Simulation summary

SevenNet-l3i5 (machine-learned potential) predicts that GaAl4P2As3 (space group R3m, #160) has a ΔHf of -0.52 eV per atom.
AM05 predicts that AuCu4In3 (space group P3m1, #156) has a near-Fermi-level density of states (DOS, window half-width ≈ 0.2 eV) of 0.350 states/eV per atom.
HSE06 predicts that Sr2RuFeO6 (space group C2/m) (+0.5% uniaxial strain along [100]) has a largest local magnetic moment (spin contribution) of 4.146 Bohr magnetons, an E(ε) − E(0) of 0.233 meV per atom and a uniaxial normal stress (compression negative) of 1.244 GPa.
r2SCAN predicts that CsScSe2 (space group C2/c, #15) has a density of 3.546 g/cm³, a mean nearest-neighbour distance of 2.878 Å, a unit cell dimension a of 8.361 Å, a cell length b of 12.53 Å, a lattice constant c of 6.662 Å and a ∠(a, c) of the conventional cell of 115.7 deg.
r2SCAN predicts that a sheet of Hf2SSe3 has an electron affinity of 4.96 eV.
HSE06 gives UAgGa (space group P63/mmc) a ΔHf of -0.32 eV per atom.
r2SCAN predicts that Hf4Co2Cu (space group R-3m, #166) (under uniaxial strain of +2.4% in the [0001] direction) has a unit cell dimension a of 4.394 Å, a lattice constant c of 21.80 Å, a density of 12.24 g/cm³, a mean nearest-neighbour distance of 2.663 Å, a minimum first-shell distance around Co of 2.648 Å and a longest Co–neighbour distance in the first coordination sphere of 3.118 Å.
SevenNet-l3i5 (machine-learned potential) predicts that ordered ScSi0.25Ge0.75 (space group Cm, #8) has a ΔHf of -0.82 eV per atom.